First-principles data

[HSEsol] ordered NaGaS0.5Te1.5 (P3m1, trigonal): calculated Eg = 0.00 eV
[MACE-MPA-0 (machine-learned potential)] bismuth(III) phosphate (BiPO4) (Cmcm, orthorhombic): ΔEf = -2.14 eV/atom; vs expt.: BiPO4 (monoclinic, P21/c): formation enthalpy = -1173 kJ/mol
[r²SCAN] tantalum niobium titanium nitride (Ta2NbTiN4) (Pmm2, orthorhombic): ΔEf = -1.39 eV/atom
[r²SCAN50] Sn2PtS4Se2 (C2/m, monoclinic), +0.5% isotropic strain within the (100) plane: calculated Eg = 3.09 eV
[r²SCAN] W-Cu-Zn compound W2Cu3Zn (P4/mmm, tetragonal): electrical resistivity at 300 K = 12.5 μΩ cm
[MACE-MPA-0 (machine-learned potential)] Hf-Ni-Zn compound HfNi3Zn4 (I4/mmm, tetragonal): G_VRH = 46.20 GPa, polycrystalline Young's modulus (Hill) = 123.7 GPa, C11 = 224.9 GPa, C12 = 52.64 GPa, C13 = 102.6 GPa, C33 = 183.2 GPa
[PBEsol] ordered Mg0.4Zn0.6Se0.6Te0.4 (R3m, rhombohedral) (remark: without LO-TO splitting): highest phonon wavenumber at q = 0 (without LO–TO splitting) = 315 1/cm
[r²SCAN] GaAlN2 (P-4m2), at 10 GPa (remark: without LO-TO splitting): highest phonon wavenumber at q = 0 (without LO–TO splitting) = 830 1/cm
[r²SCAN] sodium calcium phosphide (NaCaP) (P4/nmm, tetragonal): CBM effective mass = 0.38 m0
[r²SCAN] ZnPd2Cu (Fm-3m): ΔEf = -0.42 eV/atom
[BEEF-vdW] Y-Pt-Al compound Y2PtAl3 (R-3m, rhombohedral): DOS within ~0.2 eV of EF = 0.613 states/eV per atom
[LDA] V-Fe compound VFe3 (Pm-3m, cubic), -0.5% axial strain in the [111] direction (remark: doubtful): DOS within ~0.2 eV of EF = 1.386 states/eV per atom, mean Fermi speed = 2.454 10⁵ m/s, DOS spin polarization near EF = -29.69 %, largest single-site spin moment (m_max) = 1.701 Bohr magnetons